{"formula": "gamma-Mg2GeO4", "case": "Cu dopant on a Ge site, x_Cu = 12.5%", "xc": "r2SCAN+rVV10", "computed largest eigenvalue gap in the neighborhood of the Fermi level [eV]": 3.164, "computed energy gap between occupied and unoccupied states [eV]": 0.690, "measured": "Mg2GeO4 (spinel, Fd-3m): optical gap = 5.1 eV (film, spectroscopic ellipsometry)"}
{"formula": "RuAg2Zn5", "sg": "Fmmm", "case": "neutral Ag monovacancy, 32-atom cell, μ_i = μ_i(pure element)", "xc": "rVV10", "remark": "doubtful: it includes the strain energy of another functional's geometry", "defect formation energy [eV]": 0.01}